Computed values

Crystal	Symmetry	Case	Method	Remark	Result
Nb4SnSe8	F-43m	-	GGA-PBEsol	-	lowest optical-branch frequency at the BZ center (negative for an imaginary mode) -78.64 cm-1
Ac2Cu2O5	C2/m	-	MACE-MPA-0 (machine-learned potential)	-	V/N 15.6 Å3/atom
MgZn7O8	C2/m	substitutional nickel on the zinc site (site 1 of 4), 1 in every 21 substituted	HSE06 hybrid DFT	-	theoretical largest energy gap near the Fermi level 2.935 eV; theoretical highest occupied to lowest unoccupied eigenvalue gap 2.935 eV; M_tot per cell 2 μ_B; largest local spin magnetic moment μ_spin 1.731 μ_B
Sc3Pd2In4	P-6	neutral antisite scandium on the palladium sublattice (next to 3 In and 6 Sc), 27 atoms per supercell, pure elements as reference	mBEEF	doubtful: it includes the strain energy of another functional's geometry	defect formation energy 3.35 eV
Rh4Co	C2/m	-	GGA-PBEsol	-	density of states within about 0.4 eV of the Fermi energy 1.333 states/eV per atom; spin polarization ratio near the Fermi energy -6.40 %; Voigt–Reuss–Hill shear modulus 162.6 GPa; VRH Young's modulus 408.3 GPa; largest local spin magnetic moment μ_spin 1.708 μ_B; Poisson's ratio from the Hill-averaged bulk and shear moduli 0.255
LuH2Br	-	neutral bromine monovacancy in a sheet, simulation box of 32 atoms	DFT-LDA	doubtful	work function Φ 4.09 eV
Mg2WPd9	P4/mmm	-	HISS	-	V/N 15.1 Å3/atom
GaAlB2P4	Cm	-	PET-OMat-S (machine-learned potential)	-	elastic Debye temperature θD 641.8 K
Ba2SrCa	F-43m	(110) surface, film 16.6 angstroms in thickness	DFT-LDA	doubtful: it includes the strain energy of another functional's geometry	surface energy per unit area 0.38 J/m^2
TaNb5W2	I4/mmm	-	GGA-PBEsol	-	V/N 17.0 Å3/atom
Au2Ag7	P-31m	-	r2SCAN meta-GGA	-	unit-cell parameter a 5.038 angstrom; cell length c 7.083 angstrom
Sr2MgGa3Al4	C222	substitutional silicon on the gallium site (5-fold site), 1 in every 9 substituted	GGA-PBEsol	-	substitution energy 0.29 eV
Mg8YZn4	I4/mmm	Cd substituting for Mg (14-fold site), 1 in 32	r2SCAN meta-GGA	-	unit-cell parameter a 9.732 angstrom; cell length c 5.407 angstrom; average of the 14 shortest interatomic distances from the doping site 3.148 angstrom; relative change in mean atomic volume -0.219 %
Ti2MoNi	P4/mmm	(110) surface, film 4.4 angstroms in thickness	HSE06 hybrid DFT	-	theoretical energy gap 0.00 eV
Mg2YGa4	C2/c	(001) surface, film 8.7 angstroms in thickness	HSE06 hybrid DFT	doubtful: it includes the strain energy of another functional's geometry	surface energy per unit area 0.94 J/m^2
PtRhNiAl3	I4/mmm	-	r2SCAN+rVV10	doubtful: the cell and its end members may not have kept one structure	E_mix (ref. Rh2NiAl3 and Pt2NiAl3, both P4/mmm) -5.396 meV/atom
CsRb3Zn2Sn2	Pm	substitutional aluminum on the zinc site, 1 in every 8 substituted	GGA-PBEsol	-	substitution energy 0.48 eV
Ca3Ga5	P21/m	-	DFT-LDA	-	density of states within about 0.4 eV of the Fermi energy 0.331 states/eV per atom
BiSbSe3	Pmn21	sheet, N = 2 layers	HSEsol	-	ionisation energy 5.60 eV
Sc3HfPd4	R-3m	(11-20) surface, film 11.6 angstroms in thickness	mTASK	-	density of states within about 0.2 eV of the Fermi energy 0.606 states/eV per atom
4H-Ag	-	(11-20) surface, film 7.2 angstroms in thickness	GGA-PBEsol	doubtful	density of states within about 0.2 eV of the Fermi energy 0.209 states/eV per atom
Cu2AsSe2S	Cmc21	(010) surface, film 11.0 angstroms in thickness	HSE06 hybrid DFT	-	theoretical energy gap 0.00 eV
InAl3P3As	R3m	neutral P vacancy (next to 1 Al and 3 In), 32-atom cell, from the pure elements	PBEsol+D3(BJ)	doubtful: it includes the strain energy of another functional's geometry	defect formation energy 2.65 eV
Cs2Li3I5	C2/m	(010) surface, film 9.3 angstroms in thickness	r2SCAN+D3(BJ)-ATM	-	EA 1.48 eV